Formula	Symmetry	System	Method	Remark	Result	lab value
Sm5Ir3	P4/ncc, No. 130	(201)-oriented surface	DFT-r2SCAN	-	electron work function 2.82 eV	-
ScBe6C4	R-3m, No. 166	-	phonons alone in r²SCAN, at 300 K	-	electron mean free path λ at 300 K (r2SCAN) 15.8 nm	-
anatase TiO2	-	-	DFT-r2SCAN	-	shear modulus 62 GPa; Young's modulus 168 GPa	TiO2 (rutile, P42/mnm): Young's modulus = 293 GPa (isotropic average); TiO2 (tetragonal): shear modulus = 113 GPa (293 K, polycrystal average from single-crystal data)
Na3TaSeS3	R3c, No. 161	-	r²SCAN+rVV10	-	static dielectric constant 9.1	-
BaCdTe2	P3m1, No. 156	-	r²SCAN+rVV10	-	crystallographic density D_x 5.31 g/cm3; signed distance to the hull of all other phases (positive above) 161 meV per atom; cohesive energy per atom 3.30 eV atom⁻¹	-
Cu2Ge	P-62m, No. 189	-	r²SCAN, for the best-conducting or the mean polarisation	above a zero of ε1 at 3.10 eV that is too damped to count	ħω_p of the lowest plasmon (most conductive polarisation or polarisation average) 16.03 eV	-
In4SeS4	C2/m, No. 12	-	r²SCAN+rVV10	-	theoretical band gap 0.00 eV	-
HgZnSi2P4	I-4, No. 82	(102)-oriented surface	DFT-r2SCAN	-	γ_surf 0.86 J/m²	-
ZnIn2SnP4	I-4, No. 82	-	G₀W₀@r²SCAN (with r²SCAN's spin-orbit coupling added)	-	theoretical E_g^dir (G0W0+SOC) 1.50 eV; theoretical direct QP gap minus fundamental QP gap (G_0W_0, SOC included) 0.00 eV	-
SrZnOTe	R3m, No. 160	-	Meep, on r²SCAN with the gap of HSE06	-	extinction ratio of the wire grid at 193 nm 32.0 dB; wire-grid polarizer transmittance at 193 nm 25 %	-
Cu2Ge2HI3	P3m1	-	DFT-r2SCAN	-	theoretical Kane energy E_P of the lowest direct interband transition 3.29 eV	-
Li2TiS3	P-1	-	HSE06, on the structure from r²SCAN, of the electrons alone, at long wavelengths	-	refractive index n (HSE06) 2.788; HSE06-calculated refractive-index anisotropy Δn 0.536	-
Cs2Co3NbS4	C222, No. 21	wavelength: 633, thickness: 10	r²SCAN, from the optical spectrum	-	ħω_p (Drude) 1.42 eV	-
Ba3Nb6Si4O26	P31m, No. 157	-	r²SCANh	-	theoretical band gap 4.24 eV	-
Y5Ni4AuSnSb4	I-4, No. 82	temperature: 300	DFT-r2SCAN	-	lattice thermal conductivity κ_L in the c direction at 300 K from the phonon BTE with the r2SCAN functional 3.48 W m-1 K-1	-
Li2RhH3	Immm, No. 71	spin-orbit: if heavy	r²SCAN with the coupling to phonons	-	r2SCAN electronic specific heat coefficient γ, including any spin-orbit correction 2.53 mJ/(mol K²)	-